First-principles data

Calculations on CaLa₂GeO₆ in R3̄ with HSE06 yield a bulk modulus B0 of 127 GPa.

Calculations on SrGaTaO₅ in C2/c with B1WC yield a theoretical energy gap of 4.99 eV.

Calculations on HfPt2S6 in C2/m with MACE-MPA-0+D3(BJ) (machine-learned potential) yield a volume of 19.3 Å^3/atom.

Calculations on In2Tl2Al3Bi7 in R3m with HSE06 yield a theoretical energy gap of 0.00 eV.